Simulation summary

Mg2ZnGa9 (#123), Sn at the Ga position (site 3 of 4), substituted fraction x = 1/18
functional: HSE06
remark: doubtful: it includes the strain energy of another functional's geometry
substitution energy: 0.23 eV

wolframite-type nickel molybdate, Ir at the Ni position, substituted fraction x = 1/4
functional: mBEEF
remark: not the ground state; doubtful: it includes the strain energy of another functional's geometry
substitution energy: 2.91 eV

Ta5B2P (#69), Sn at the Ta position (4-fold site), substituted fraction x = 1/20
functional: LDA
remark: doubtful: it includes the strain energy of another functional's geometry
substitution energy: 3.94 eV

L12 PdCu3, Co at the Pd position, substituted fraction x = 1/8
functional: PET-OMat-S (machine-learned potential)
substitution energy: 1.23 eV

CaF2-type nickel disilicide, Ir at the Si position, substituted fraction x = 1/16
functional: PBEsol
substitution energy: 0.37 eV

Sr5Ag2In (#69), Na at the Sr position (9-fold site), substituted fraction x = 1/20
functional: HSE06
substitution energy: 0.45 eV

Sr3Cd2P4 (#12), Ge at the P position (8-fold site), substituted fraction x = 1/16
functional: PBEsol
substitution energy: 0.93 eV

YSc2In3N6 (#25), Cd at the In position (site 1 of 3), substituted fraction x = 1/6
functional: optB86b-vdW
remark: doubtful: it includes the strain energy of another functional's geometry
substitution energy: 1.56 eV

BaH2O7Cl2 (#15), Se at the Cl position, substituted fraction x = 1/4
functional: HSE06
substitution energy: -1.70 eV

layered lithium niobite, Ru at the Li position, substituted fraction x = 1/8
functional: PET-OMat-S (machine-learned potential)
substitution energy: 6.96 eV

Ba3ZnN2O (#123), As at the N position, substituted fraction x = 1/8
functional: HSE06
substitution energy: -0.61 eV

Cu3NbS2Te2 (#35), Bi at the Te position, substituted fraction x = 1/8
functional: r2SCAN
substitution energy: 1.86 eV